First-principles data

Task: estimate the SCAN result for Nb5Si3 (I4/mcm) (+1% biaxial strain in the (001) plane).
Answer: computed electronic band gap 0.00 eV
When unstrained Nb5Si3 (I4/mcm) is measured, the band gap is 0 eV (metallic, no gap).

Task: estimate the SevenNet-0 (machine-learned potential) result for orthorhombic TiNbSi$_{4}$ (Amm2).
Answer: heat of formation -0.56 eV per atom

Q: What does DFT (r2SCAN) give for VNbMo2O10 (P4mm)?
A: The magnetic moment is 0.01 Bohr magnetons per atom.

Task: estimate the DFT-PBEsol result for trigonal SrAl$_{2}$Ge$_{2}$ (P-3m1).
Answer: D(E) averaged from about 0.2 eV below to about 0.2 eV above E$_{F}$ 0.125 states/eV per atom, isotropically averaged Drude plasma energy 1.756 eV, bare in-plane plasma frequency ω$_{p}$,ab 2.013 eV, intraband plasma frequency ω$_{p}$ (E ∥ c) 1.074 eV, orientation-averaged ρλ product 82.42 10⁻¹⁶ Ω m² and basal-plane ρλ 64.98 10⁻¹⁶ Ω m²

Task: estimate the MACE-MPA-0 (machine-learned potential) result for rhombohedral CuInI$_{4}$ (R-3m) (remark: doubtful: it includes the strain energy of another functional's geometry).
Answer: heat of formation -0.36 eV per atom

Q: What does PET-MAD-S 1.6 (machine-learned potential) give for trigonal Ag$_{2}$ZnSiH$_{8}$ (P3m1) (remark: without LO-TO splitting)?
A: The highest-frequency Γ mode without LO–TO splitting is 2224 1/cm.

Task: estimate the SevenNet-l3i5+D3(BJ) (machine-learned potential) result for BiSb3Se6 (R3m).
Answer: cell volume per atom 26.4 Å^3/atom

Task: estimate the DFT (r2SCAN) result for Ti4Pt3NiSi8 (Pm) (remark: doubtful: it includes the strain energy of another functional's geometry).
Answer: heat of formation -0.49 eV per atom

Q: What does DFT (LDA) give for a two-dimensional (2D) nanosheet of MgSn$_{2}$O$_{3}$ (uniaxial ε = +1% along the shortest lattice translation)?
A: The a-axis length is 5.443 Å, the b is 16.09 Å, the nearest-neighbor distance averaged over all atoms is 2.040 Å, the vertical distance between the top and bottom atoms is 2.352 Å, the shortest O nearest-neighbour distance is 1.960 Å and the longest O–X distance (X = first-shell neighbor) is 2.233 Å.

Task: estimate the DFT-PBEsol result for trigonal CoNiTe$_{2}$ (P-3m1) ([0001] axis strained uniaxially by -2%) (remark: without LO-TO splitting).
Answer: highest-frequency Γ mode without LO–TO splitting 238 1/cm

Task: estimate the DFT-PBEsol result for rhombohedral HfZrCN (R3m) (-0.8% isotropic strain within the (0001) plane).
Answer: D(E) averaged from about 0.2 eV below to about 0.2 eV above E$_{F}$ 0.240 states/eV per atom, Fermi velocity averaged over the Fermi surface 8.566 10⁵ m/s, strain energy E$_{s}$ 2.693 meV/atom and average in-plane stress (σ$_{xx}$ + σ$_{yy}$)/2 (tensile > 0) -4.454 GPa

Task: estimate the DFT-PBE result for RuCoIr2Si8 (P2/m) (+1.5% uniaxial strain along [010]).
Answer: cell volume per atom 14.8 Å^3/atom

Q: What does Stillinger-Weber (force field) give for monoclinic ordered ZnSe$_{0.75}$Te$_{0.25}$ (Cm) ([010] axis strained uniaxially by +1%)?
A: The strain energy E$_{s}$ is 0.753 meV/atom and the uniaxial normal stress (compression negative) is 0.987 GPa.

Task: estimate the DFT-PBE result for TmCd (Pm-3m).
Answer: D$_{calc}$ 8.633 g cm⁻³, nearest-neighbor distance averaged over all atoms 3.276 Å, a-axis length 3.782 Å and mean bond length between the Cd site and its 8 nearest neighbours 3.276 Å
When it is measured, a = 3.66 Å.

Q: What does DFT-PBE give for monoclinic AlTaCl$_{8}$ (P2) (remark: doubtful: it includes the strain energy of another functional's geometry)?
A: The heat of formation is -1.48 eV per atom.

Task: estimate the DFT (r2SCAN) result for monoclinic MnGeS$_{2}$ (C2/m) (-1% isotropic strain within the (001) plane).
Answer: maximum spin magnetic moment on a single atom 4.350 μ_B